{"compound": "IrHfLiGe", "space_group": "No. 216", "method": "HSE12", "calculated direct gap Eg,dir [eV]": 2.644}